Calculated properties

Ba1 Zn2 [No. 74], Ca incorporated on the Ba sublattice, sublattice concentration 1/8 | HSE06 hybrid DFT | density of electronic states g(E) within roughly 0.4 eV on either side of the Fermi level: 0.575 states/eV per atom
Co1 Mn4 Te6 [No. 148] | PET-OMat-S (machine-learned potential) | formation energy: -0.15 eV atom⁻¹
As2 Mn1 Sc6 [No. 189], (10-10) facet, thickness t = 18.7 Å | r2SCAN+rVV10 | WF: 3.12 eV
Mo3CoNi2Si3 [Imm2] | GGA-PBEsol (remark: without LO-TO splitting) | highest phonon wavenumber at q = 0 (without LO–TO splitting): 363 cm-1
Cu1 In2 Sn2 [No. 15], (0 1 0) facet, thickness t = 11.5 Å | GGA-PBEsol (remark: doubtful) | density of electronic states g(E) within roughly 0.2 eV on either side of the Fermi level: 0.341 states/eV per atom
Ca1 Cu2 Si1 [No. 194], Ag incorporated on the Cu sublattice, sublattice concentration 1/16 | r2SCAN meta-GGA | substitution energy: 0.56 eV
Fe2 Na2 O1 Se2 [No. 139] | GGA-PBEsol (remark: without LO-TO splitting) | highest phonon wavenumber at q = 0 (without LO–TO splitting): 460 cm-1
B4 Li2 O7 [No. 110], As incorporated on the O sublattice (site 3 of 4), sublattice concentration 1/28 | DFT-LDA | net spin magnetization integrated over the cell: 1 μB | highest spin moment of any atom: 0.178 μB